According to ωB97X-D3(BJ), the reactant-side complex (gas-phase protolysis, GaF3 + HI → GaF2I + HF) (S = 0) has a H–F distance (bond formed in the reaction) of 2.87 angstrom and a Mayer bond order of the H–F bond formed in the reaction of 0.00.

According to ωB97X-D3(BJ), the transition state for formation of Al(SiH3)F2 and HF from AlF3 and SiH4 by homogeneous vapor-phase silylation (on the singlet surface) has an interatomic distance R(H-F) of the incipient bond of 1.09 angstrom and a BO_Mayer(H–F) of the forming bond of 0.55.

According to ωB97X-D3(BJ), the transition state of the gas-phase protolysis AlF3 + HCOOH → Al(HCOO)F2 + HF (singlet path) has an interatomic distance R(H-F) of the incipient bond of 0.96 angstrom and a BO_Mayer(H–F) of the forming bond of 0.85.

According to ωB97X-D3(BJ), the reactant complex of the gas-phase reaction MoF6 + cyclo[NHSiH2NHSiH2] → Mo(cyclo[NSiH2NHSiH2])F5 + HF (singlet; second reactant: a molecular model of a silazane ring of two Si; surface modeled: silicon nitride) has a H–F distance (bond formed in the reaction) of 2.12 angstrom and a Mayer bond order of the H–F bond formed in the reaction of 0.00.

At the ωB97X-D3(BJ) level, the HF···Si(O)(OSiH3)2 reactant complex on the gas-phase reaction path to SiF(OH)(OSiH3)2 (singlet; second reactant: a molecular model of a silanone, which is an Si=O; surface modeled: silica) shows a d(H–F) for the bond broken by the reaction of 0.97 angstrom, a H-F Mayer bond order (bond broken by the reaction) of 0.84, a H–O distance (bond formed in the reaction) of 1.56 angstrom, a Mayer bond order of the H–O bond formed in the reaction of 0.15, a Si–F distance (bond formed in the reaction) of 3.19 angstrom and a Mayer bond order of the Si–F bond formed in the reaction of 0.04.

At the ωB97X-D3(BJ) level, the pre-reaction complex for the gas-phase reaction MoOF4 + SiF(OH)(OSiH3)2 → MoO(OSiF(OSiH3)2)F3 + HF (singlet; second reactant: a molecular model of a silanol beside a fluoride; surface modeled: silica) shows a H–F distance (bond formed in the reaction) of 2.58 angstrom and a Mayer bond order of the H–F bond formed in the reaction of 0.00.

According to ωB97X-D3(BJ), the TS for gas-phase protolytic ligand exchange between MoF6 and (CH3)3CNH2 forming Mo((CH3)3CNH)F5 with release of HF (on the singlet surface) has an interatomic distance R(H-F) of the incipient bond of 1.03 angstrom and a BO_Mayer(H–F) of the forming bond of 0.70.

At the ωB97X-D3(BJ) level, the reactant complex for HF + cyclo[OSiH2OSiH2] → HOSiH2OSiH2F in the gas phase (singlet; second reactant: a molecular model of a siloxane ring of two Si; surface modeled: silica) shows a d(H–F) for the bond broken by the reaction of 0.95 angstrom, a H-F Mayer bond order (bond broken by the reaction) of 0.95, a d(Si–O) for the bond broken by the reaction of 1.69 angstrom, a Si-O Mayer bond order (bond broken by the reaction) of 0.97, a H–O distance (bond formed in the reaction) of 1.67 angstrom and a Mayer bond order of the H–O bond formed in the reaction of 0.09.

At the ωB97X-D3(BJ) level, the reactant-side complex (gas-phase protolysis, HfF4 + CH3OH → Hf(CH3O)F3 + HF) (S = 0) shows a H–F distance (bond formed in the reaction) of 2.52 angstrom and a Mayer bond order of the H–F bond formed in the reaction of 0.00.

At the ωB97X-D3(BJ) level, the transition state of the gas-phase protolysis AlF3 + H2O2 → Al(OOH)F2 + HF (singlet path) shows an interatomic distance R(H-F) of the incipient bond of 0.95 angstrom and a BO_Mayer(H–F) of the forming bond of 0.86.

At the ωB97X-D3(BJ) level, the gas-phase silylation reaction WF6 + SiH4 → W(SiH3)F5 + HF shows a H–F internuclear separation for the new bond in the second-listed product of 0.93 angstrom and a MBO of the newly formed H–F bond in product 2 of 0.97.

At the ωB97X-D3(BJ) level, the gas-phase reaction CH3CH2SH + SiF(OSiH3)3 → HF + Si(OSiH3)3(SCH2CH3) (second reactant: a molecular model of a fluoride; surface modeled: silica) shows a new H–F bond length in the first product of 0.93 angstrom, a H–F Mayer bond order in the first product (new bond) of 0.97, a Si–S internuclear separation for the new bond in the second-listed product of 2.11 angstrom, a MBO of the newly formed Si–S bond in product 2 of 1.16 and a Hirshfeld charge of the reaction-site Si atom in the second product of 0.52 e.

According to ωB97X-D3(BJ), the reactant complex (RC) for TiF4 + CH3CH(CH3)OH → Ti(CH3CH(CH3)O)F3 + HF (protolysis, gas phase) (S = 0) has a H–F distance (bond formed in the reaction) of 2.49 angstrom and a Mayer bond order of the H–F bond formed in the reaction of 0.00.

At the ωB97X-D3(BJ) level, the transition state for formation of SiH3SiF3 and HF from SiF4 and SiH4 by homogeneous vapor-phase silylation (on the singlet surface) shows an interatomic distance R(H-F) of the incipient bond of 1.17 angstrom and a BO_Mayer(H–F) of the forming bond of 0.42.

According to ωB97X-V, the transition state of the gas-phase silylation MoOF4 + SiH4 → MoO(SiH3)F3 + HF (singlet path) has an interatomic distance R(H-F) of the incipient bond of 1.26 angstrom and a BO_Mayer(H–F) of the forming bond of 0.34.

According to ωB97X-D3(BJ), the TS of the protolysis GaF3(g) + HCOOH(g) → Ga(HCOO)F2(g) + HF(g) (on the singlet surface) has an interatomic distance R(H-F) of the incipient bond of 0.95 angstrom and a BO_Mayer(H–F) of the forming bond of 0.88.

According to ωB97X-D3(BJ), the product complex of the gas-phase reaction WF6 + Si(OH)(NH2)3 → W(OSi(NH2)3)F5 + HF (singlet; second reactant: a molecular model of a silanol on nitride; surface modeled: silicon nitride) has a H–F distance (bond formed in the reaction) of 0.97 angstrom and a Mayer bond order of the H–F bond formed in the reaction of 0.86.

According to ωB97X-D3(BJ), the activated complex in the gas-phase reaction between HF and cyclic CH2SiH2CH2SiH2 yielding CH3SiH2CH2SiH2F (singlet path; second reactant: a molecular model of a carbosilane ring of two Si; surface modeled: a low-k organosilicate) has a r_H–F (breaking bond) of 1.22 angstrom, a Mayer bond order of the breaking H–F bond of 0.38, a r_Si–C (breaking bond) of 2.13 angstrom, a Mayer bond order of the breaking Si–C bond of 0.63, an interatomic distance R(H-C) of the incipient bond of 1.33 angstrom and a BO_Mayer(H–C) of the forming bond of 0.45.

According to ωB97X-D3(BJ), the reactant complex (RC) for HF + Si(NH2)(OSiH3)3 → NH3 + SiF(OSiH3)3 in the gas phase (singlet; second reactant: a molecular model of an amino group on oxide; surface modeled: silicon oxynitride) has a d(H–F) for the bond broken by the reaction of 0.97 angstrom, a H-F Mayer bond order (bond broken by the reaction) of 0.83, a d(Si–N) for the bond broken by the reaction of 1.74 angstrom, a Si-N Mayer bond order (bond broken by the reaction) of 1.14, a H–N distance (bond formed in the reaction) of 1.65 angstrom and a Mayer bond order of the H–N bond formed in the reaction of 0.15.

According to ωB97X-D3(BJ), the reactant-side complex (gas-phase protolysis, NbF5 + HCOOH → Nb(HCOO)F4 + HF) (S = 0) has a H–F distance (bond formed in the reaction) of 1.64 angstrom and a Mayer bond order of the H–F bond formed in the reaction of 0.09.

At the ωB97X-D3(BJ) level, the reactant complex of the gas-phase protolysis NbF5 + (CH3)2NNH2 → Nb(CH3N(CH3)NH)F4 + HF (singlet) shows a H–F distance (bond formed in the reaction) of 2.24 angstrom and a Mayer bond order of the H–F bond formed in the reaction of 0.00.

According to ωB97X-D3(BJ), the post-reaction complex of the gas-phase protolysis GaF3 + HCl → GaClF2 + HF (S = 0) has a H–F distance (bond formed in the reaction) of 0.95 angstrom and a Mayer bond order of the H–F bond formed in the reaction of 0.88.

At the ωB97X-D3(BJ) level, the post-reaction complex of the gas-phase protolysis IrF6 + HI → IrF5I + HF (total spin 3/2) shows a H–F distance (bond formed in the reaction) of 0.97 angstrom and a Mayer bond order of the H–F bond formed in the reaction of 0.83.

According to ωB97X-D3(BJ), the transition state of the gas-phase protolysis WF6 + N2H4 → W(NH2NH)F5 + HF (singlet path) has an interatomic distance R(H-F) of the incipient bond of 1.00 angstrom and a BO_Mayer(H–F) of the forming bond of 0.77.

At the ωB97X-D3(BJ) level, the product complex of the gas-phase protolysis GaF3 + HI → GaF2I + HF (singlet) shows a H–F distance (bond formed in the reaction) of 0.95 angstrom and a Mayer bond order of the H–F bond formed in the reaction of 0.87.

At the ωB97X-D3(BJ) level, the reactant-side complex (gas-phase protolysis, NbF5 + CH3OH → Nb(CH3O)F4 + HF) (S = 0) shows a H–F distance (bond formed in the reaction) of 2.32 angstrom and a Mayer bond order of the H–F bond formed in the reaction of 0.00.

According to ωB97X-D3(BJ), the product complex of the gas-phase reaction WF6 + Si(OH)(CH3)(OSiH3)2 → W(OSi(CH3)(OSiH3)2)F5 + HF (singlet; second reactant: a molecular model of a silanol beside a methyl; surface modeled: a low-k organosilicate) has a H–F distance (bond formed in the reaction) of 0.94 angstrom and a Mayer bond order of the H–F bond formed in the reaction of 0.92.

According to ωB97X-D3(BJ), the product complex of the gas-phase silylation MoF5 + SiH4 → Mo(SiH3)F4 + HF (doublet) has a H–F distance (bond formed in the reaction) of 0.94 angstrom and a Mayer bond order of the H–F bond formed in the reaction of 0.92.

At the ωB97X-D3(BJ) level, the transition state of the gas-phase protolysis MoF6 + HN(CH3)2 → Mo(N(CH3)2)F5 + HF (singlet path) shows an interatomic distance R(H-F) of the incipient bond of 1.02 angstrom and a BO_Mayer(H–F) of the forming bond of 0.72.

According to ωB97X-D3(BJ), the gas-phase reaction HfF4 + CH3OH → Hf(CH3O)F3 + HF has a H–F internuclear separation for the new bond in the second-listed product of 0.93 angstrom and a MBO of the newly formed H–F bond in product 2 of 0.97.

According to ωB97X-D3(BJ), the TS of the protolysis NbF5(g) + HCl(g) → NbClF4(g) + HF(g) (on the singlet surface) has an interatomic distance R(H-F) of the incipient bond of 1.20 angstrom and a BO_Mayer(H–F) of the forming bond of 0.39.

According to ωB97X-D3(BJ), the transition state for HF + SiH(OSiH3)3 → H2 + SiF(OSiH3)3 in the gas phase (singlet path; second reactant: a molecular model of a hydride; surface modeled: silica) has a r_H–F (breaking bond) of 1.24 angstrom, a Mayer bond order of the breaking H–F bond of 0.30, a r_Si–H (breaking bond) of 1.69 angstrom, a Mayer bond order of the breaking Si–H bond of 0.47, a H···H distance (forming bond) of 0.94 angstrom and a Mayer bond order for the newly forming hydrogen–hydrogen bond of 0.48.